Compound & Symmetry & Case & Theory & Result \\
\hline
ZrTa2Ti3Ge2Si & Amm2 & - & rSCAN & formation enthalpy -0.69 eV/atom \\
Co$_4$Ge$_6$Mn & I-42m, No. 121 & - & GAM & magnetic moment 0.46 μB per atom \\
Mn4NiGa5 & P4/mmm & on the lattice of Mn4NiAl5 & r2SCAN & average nearest-neighbor distance 2.590 angstrom; mean bond length between the Ga site and its 12 nearest neighbours 2.651 angstrom \\
PtS$_2$Se$_4$Zr$_2$ & P3m1, No. 156 & - & r2SCAN+rVV10 & mass density 6.024 g/cm3; average nearest-neighbor distance 2.580 angstrom; a-axis lattice constant 3.712 angstrom; c lattice constant 17.50 angstrom; mean bond length between the Pt site and its 6 nearest neighbours 2.471 angstrom \\